First-principles data

Crystal, Space group, Theory, Mean atomic volume [A^3/atom]
NbTiN2, #123, rev-vdW-DF2, 10.2